Computed values

According to rev-vdW-DF2, Ir(Me-amd) adsorbed on Al/Ir-terminated IrAl(110) (Me-amd: N,N'-dimethylacetamidinate) has a shortest bond from adsorbate Ir to surface Al of 2.36 Å, a shortest bond from adsorbate Ir to surface Ir of 2.69 Å, a Ir-N bond length within the adsorbate of 2.08 Å, a longest C-N bond length within the adsorbate of 1.44 Å and a C-C bond length within the adsorbate of 1.50 Å.